Simulation summary

DFT (r2SCAN) run on monoclinic Si₈CGe₇ in #8 finished: lattice constant a = 12.55 Å, lattice constant b = 7.599 Å, lattice constant c = 9.083 Å
DFT (LDA) run on cubic sodium hydride in #225 finished: shear modulus (Hill average) = 22.85 GPa, Young's modulus (Hill average) = 53.69 GPa, elastic constant C11 = 55.51 GPa, elastic constant C12 = 13.56 GPa, elastic constant C44 = 24.19 GPa, Poisson's ratio (Hill average) = 0.175
DFT (PBEsol) run on KAgCl3 in C2/c, neutral Ag vacancy, 30-atom cell (remark: doubtful) finished: net spin moment of the cell = 1 μB, largest spin moment on one atom = 0.132 μB
PET-OMat-S (machine-learned potential) run on trigonal KLiPdCl₆ (potassium lithium palladium chloride) in #149 finished: shear modulus (Hill average) = 6.61 GPa, Young's modulus (Hill average) = 17.16 GPa, elastic constant C11 = 26.85 GPa, elastic constant C12 = 10.42 GPa, elastic constant C13 = 8.84 GPa, elastic constant C33 = 19.51 GPa
PET-MAD-S 1.6 (machine-learned potential) run on tetragonal Sc₂GaSn₃ intermetallic in #141 (remark: without LO-TO splitting) finished: top optical phonon = 237 cm⁻¹
DFT (PBEsol) run on orthorhombic AgZn₄ intermetallic in #71 finished: volume = 14.6 Å³ per atom
PBEsol+D3(BJ) run on trigonal Mg₃HgZn₂Te₆ (magnesium mercury zinc telluride) in #156, silver incorporated on the mercury sublattice (Ag_Hg), substituted fraction x = 1/4 (remark: doubtful: the moment doesn't fit the electron count, so bands are partly filled on this k-mesh) finished: calculated widest gap near the Fermi level = 0.792 eV, calculated gap between filled and empty levels = 0.000 eV
r²SCAN+SOC run on ScCuIn in P63/mmc, Nb substituting for Sc, 1 in 12 finished: density of states within about 0.4 eV of the Fermi level = 0.577 states/eV per atom